DFT results

compound, case, theory, remark, Se 3d binding energy shift with respect to the pristine bulk [eV], initial-state contribution to the Se 3d core-level shift relative to the perfect crystal [eV], final-state term of the Se 3d CLS (referenced to the defect-free bulk) [eV]
cubic ZnSe, "tin at the zinc position, charge +2, atom: Se with 3 Zn at 2.55 Å and 1 Sn at 2.56 Å, 2.6 Å from the defect", r2SCAN ΔSCF, "such values missed their lab check, which had only other elements", 1.26, 1.44, -0.18